Simulation summary

We ran PBE0@PBE on Ge4SSe2Te (Pm) (Pm order with 44% unlike pairs) and found that its theoretical band gap is 1.7 eV.
We ran LDA on WRuCN (P6_3mc, no. 186) and found that its theoretical band gap is 0.0 eV.
We ran HSE06 on Pb2SrBaO6 (Cmmm, no. 65) and found that its theoretical band gap is 0.5 eV.
When Ti2CaSrO6 (I4mm, no. 107) is calculated with PBEsol0, the theoretical band gap is 4.2 eV.